OFR2 gives orthorhombic Cu₅NiAl₆ (Cmmm) a density of states within about 0.4 eV of the Fermi level of 0.223 states/eV per atom.
PET-OMat-S (machine-learned potential) predicts that tetragonal GdAg₂In (P4/mmm) (P4/mmm configuration, 67% heteroatomic pairs) has an energy of formation of -0.2 eV per atom.
PET-MAD-S 1.6 (machine-learned potential) gives tetragonal HgZn₃Se₄ (I4̄2m) (remark: without LO-TO splitting) a top optical phonon of 223 cm⁻¹.
PBEsol+D3(BJ) gives InCuO (Cmme) (remark: doubtful: it includes the strain energy of another functional's geometry) an energy of formation of -0.4 eV per atom.
r²SCAN predicts that tetragonal Nb₂CoCu (I4/mmm) (ε_[110] = -3%, uniaxial) has a density of states within about 0.2 eV of the Fermi level of 0.813 states/eV per atom, an energy relative to the unstrained cell of 11.96 meV/atom and a uniaxial stress, positive in tension of -9.172 GPa.
PBEsol predicts that rhombohedral In₃Al₂N₂P₃ (R3m) (-3% biaxial strain parallel to (0001)) has a volume of 18 Å³ per atom.
EAM (force field) gives rhombohedral Zr₂Co₃Ni (R3̄m) (+0.75% biaxial strain parallel to (101̄0)) an energy relative to the unstrained cell of 1.226 meV/atom and a mean in-plane stress, positive in tension of 1.889 GPa.
PET-OMat-S (machine-learned potential) predicts that Sn7Ge4Pb (P3m1) has an energy of formation of 0.1 eV per atom.
r²SCAN predicts that orthorhombic Ba₃Mn₂O₇ (Imm2) has a density of 6.380 g/cm³, a mean distance to the nearest neighbour of 2.086 Å, a lattice constant a of 3.891 Å, a lattice constant b of 20.95 Å, a lattice constant c of 4.049 Å and a mean distance from the Mn site to its 6 nearest neighbours of 1.969 Å.
PBEsol gives Sn2SiGe3Se12 (P1) a calculated band gap of 1.1 eV.
AM05 gives hexagonal Sc₃CoGa₃Ge₂ (P6̄2m) (ε_[11̄00] = +0.75%, uniaxial) a density of states within about 0.2 eV of the Fermi level of 0.321 states/eV per atom.
MACE-MPA-0+D3(BJ) (machine-learned potential) predicts that orthorhombic BeZn₃SeTe₃ (Amm2) (remark: without LO-TO splitting) has a top optical phonon of 495 cm⁻¹.
r²SCAN gives orthorhombic Y₄GeBiSe₂ (Imma) (-1% biaxial strain parallel to (001)) a density of states within about 0.4 eV of the Fermi level of 0.266 states/eV per atom, an energy relative to the unstrained cell of 3.092 meV/atom and a mean in-plane stress, positive in tension of -1.861 GPa.
SevenNet-0 (machine-learned potential) gives hexagonal Y₃Pt₂Hg₃ (P6̄2m) a bulk modulus of 78 GPa.
AM05 predicts that monoclinic Tl₂YBiS₄ (P2/m) has a bulk modulus of 46 GPa.
rVV10 predicts that monoclinic Tl₄SSe (C2/m) (-1.6% biaxial strain parallel to (010)) has a volume of 32 Å³ per atom.